Simulation summary

β-Ga2O3, Ca_Ga–Ti_Ga complex, +1 charge state, spin-1/2, at Ga sites with 6 and 6 O neighbors at average distances of 2.00 and 2.00 Å respectively, near-C1 symmetry
functional: HSE06
net spin on all the Ca atoms: 0.00 electrons
net spin on all the Ga atoms: -0.01 electrons
net spin on all the O atoms: 1.02 electrons
net spin on all the Ti atoms: 0.00 electrons